First-principles data

According to DFT (r2SCAN), scandium vanadate in P2/c (calculated at 300 K) has a median speed (heat carriers along the best direction) of 3.0 km/s and a median lifetime (heat carriers along the best direction) of 0.72 ps.
According to r2SCAN+rVV10, Cs₂Pd₃Se₄ in Fmmm (calculated at 300 K) has a median speed (heat carriers along the best direction) of 1.1 km/s and a median lifetime (heat carriers along the best direction) of 10 ps.
According to r2SCAN+rVV10, AgGa₅Se₈ in P4̄2m (calculated at 600 K) has a median speed (heat carriers along the worst direction) of 1.5 km/s and a median lifetime (heat carriers along the worst direction) of 36 ps.
According to DFT (r2SCAN), Cu₂WO₅ in C2/m (calculated at 300 K) has a median speed (heat carriers along the best direction) of 2.0 km/s and a median lifetime (heat carriers along the best direction) of 3.0 ps.
At the r2SCAN+rVV10 level, AlSe in P-6m2 (at 600 K) shows a median speed (heat carriers along the worst direction) of 1.5 km/s and a median lifetime (heat carriers along the worst direction) of 28 ps.
According to DFT (r2SCAN), Hf₂N₂S in Immm (calculated at 600 K) has a median speed (heat carriers along the best direction) of 2.4 km/s and a median lifetime (heat carriers along the best direction) of 7.5 ps.
At the DFT (r2SCAN) level, AuSiAs in C2 (calculated at 600 K) shows a median speed (heat carriers along the worst direction) of 1.4 km/s and a median lifetime (heat carriers along the worst direction) of 71 ps.
According to r2SCAN+rVV10, BaAu₂SiSe₃S in P1 (calculated at 600 K) has a median speed (heat carriers along the best direction) of 1.1 km/s and a median lifetime (heat carriers along the best direction) of 3.6 ps.
At the r2SCAN+rVV10 level, InSbS in Cm (calculated at 600 K) shows a median speed (heat carriers along the worst direction) of 1.1 km/s and a median lifetime (heat carriers along the worst direction) of 22 ps.
At the DFT (r2SCAN) level, DyAsSe in Pnma (calculated at 300 K) shows a median speed (heat carriers along the best direction) of 1.6 km/s and a median lifetime (heat carriers along the best direction) of 9.7 ps.
At the r2SCAN+rVV10 level, ytterbium oxychloride in R3̄m (calculated at 300 K) shows a median speed (heat carriers along the worst direction) of 1.5 km/s and a median lifetime (heat carriers along the worst direction) of 140 ps.
At the DFT (r2SCAN) level, gadolinium oxytelluride in I4/mmm (calculated at 300 K) shows a median speed (heat carriers along the best direction) of 1.9 km/s and a median lifetime (heat carriers along the best direction) of 3.0 ps.
At the r2SCAN+rVV10 level, InSb₂S₄Cl in C2/m (calculated at 300 K) shows a median speed (heat carriers along the best direction) of 1.6 km/s and a median lifetime (heat carriers along the best direction) of 4.7 ps.
At the r2SCAN+U+rVV10 level, molybdenum triiodide in P6₃/mcm (calculated at 300 K) shows a median speed (heat carriers along the worst direction) of 0.80 km/s and a median lifetime (heat carriers along the worst direction) of 16 ps.
According to DFT (r2SCAN), Ca₂BN₂H in Pnma (calculated at 600 K) has a median speed (heat carriers along the best direction) of 2.5 km/s and a median lifetime (heat carriers along the best direction) of 1.3 ps.
At the r2SCAN+rVV10 level, NbS₂Cl₂ in C2/m (calculated at 300 K) shows a median speed (heat carriers along the worst direction) of 1.5 km/s and a median lifetime (heat carriers along the worst direction) of 28 ps.
According to r2SCAN+U+rVV10, manganese tetrafluoride in P2₁/c (calculated at 300 K) has a median speed (heat carriers along the worst direction) of 1.3 km/s and a median lifetime (heat carriers along the worst direction) of 6.4 ps.
According to DFT (r2SCAN), HoAsSe in Pnma (calculated at 600 K) has a median speed (heat carriers along the best direction) of 1.6 km/s and a median lifetime (heat carriers along the best direction) of 4.2 ps.
At the DFT (r2SCAN) level, Ca₃InP₃ in Pnma (calculated at 300 K) shows a median speed (heat carriers along the best direction) of 2.0 km/s and a median lifetime (heat carriers along the best direction) of 7.2 ps.
According to DFT (r2SCAN), Yb(SeO₃)Cl in Pnma (calculated at 300 K) has a median speed (heat carriers along the best direction) of 2.2 km/s and a median lifetime (heat carriers along the best direction) of 4.2 ps.
According to DFT (r2SCAN), CaCuN in P4₂/mmc (calculated at 300 K) has a median speed (heat carriers along the worst direction) of 2.1 km/s and a median lifetime (heat carriers along the worst direction) of 8.4 ps.
According to r2SCAN+U, BaCr(AsO4)2 in C2/m (at 300 K) has a median speed (heat carriers along the best direction) of 2.2 km/s and a median lifetime (heat carriers along the best direction) of 1.1 ps.
According to r2SCAN+rVV10, K₃CeY₂Se₆ in C2/m (calculated at 300 K) has a median speed (heat carriers along the best direction) of 1.5 km/s and a median lifetime (heat carriers along the best direction) of 11 ps.
According to DFT (r2SCAN), BaSrNF in R3m (calculated at 300 K) has a median speed (heat carriers along the worst direction) of 1.9 km/s and a median lifetime (heat carriers along the worst direction) of 6.4 ps.